SnZn$_{2}$PSb (P4mm) | PET-OMat-S (machine-learned potential) | lowest q = 0 optical phonon frequency ν$_{opt}$ (minus sign if imaginary): 24.80 cm⁻¹
YGaO3 (C2/m) | MACE-MPA-0+D3(BJ) (machine-learned potential) | lowest q = 0 optical phonon frequency ν$_{opt}$ (minus sign if imaginary): 50.60 cm⁻¹
HfSiS (P4/nmm), +2% biaxial strain in the (001) plane | DFT-PBE | lowest q = 0 optical phonon frequency ν$_{opt}$ (minus sign if imaginary): 90.50 cm⁻¹
SnGe$_{4}$Si (C2) | PET-OMAD-S (machine-learned potential) | lowest q = 0 optical phonon frequency ν$_{opt}$ (minus sign if imaginary): 28.23 cm⁻¹